WC run on SnGaPt10 in P-1 (remark: doubtful: it includes the strain energy of another functional's geometry) finished: ΔE_mix vs. C2/m Pt5Sn and C2/m Pt5Ga = 4.218 meV atom⁻¹